1. AlN(0001) with a 3:4 ratio of adsorbed F to top-layer Al, surface Al atom (bonded to 3 N, and to C of the adsorbate; 1.8 Å below the adsorbate-free surface's top heavy atom; one of 2 alike) beside intact adsorbed SiMe3Cl, coverage = 1.00/nm2: PBEsol ΔSCF on r²SCAN+rVV10 geometries (remark: its lab check passed, but had no case like this; the slab has an unscreened polarization field; the slab's own field lowers the top's lines by roughly 0.55 eV against the substrate's; at best metastable, as a reacted form is lower; a bond of the surface opens) core-level Al 2p3/2 binding-energy shift (relative to the substrate's own line) 0.63 eV